First-principles data

interstitial O near the interface of orthorhombic Hf0.5Zr0.5O2(100) on amorphous Al2O3, 0.6 Å into the orthorhombic Hf0.5Zr0.5O2 from interface 1, bonded to 1 Al + 1 Hf + 1 O + 1 Zr at charge +2, bonded to 1 Al + 1 Hf + 1 Zr at charge -2
functional: hybrid DFT (HSE06)
remark: one site in one model; a metastable level; this method missed its lab check; includes rebonding
optical charge transition level from +1 to 0 with respect to the VBM of orthorhombic-phase Hf₀.₅Zr₀.₅O₂, positive upward: 2.81 eV
energy gained by relaxing the defect in charge state 0 from the geometry of charge state +1: 1.87 eV
mass-weighted atomic displacement on charge capture or emission, ΔQ (+1/0): 17.4 amu^½ Å